Simulation summary

We ran PET-OMAD-S (machine-learned potential) on SnSi7C8 [F-43m] and found that its empirically predicted hardness HV is 22.09 GPa, its polycrystalline longitudinal elastic wave velocity vl is 10.09 km/s, its S-wave velocity of the polycrystalline material is 6.137 km/s and its ΘD (elastic) is 907.8 K. We ran PBEsol on AlInGa4PAs5 [Pmm2] and found that its empirically predicted hardness HV is 6.097 GPa, its polycrystalline longitudinal elastic wave velocity vl is 4.992 km/s, its S-wave velocity of the polycrystalline material is 2.857 km/s and its ΘD (elastic) is 331.7 K.